We ran ωB97X-D3(BJ) on gaseous Ru(O)H2⁺ (quartet, rearranged, cation of: dihydridooxoruthenium) and found that its lowest Hirshfeld spin population on one H atom is -0.01 and its highest Hirshfeld spin population on one H atom is 0.03.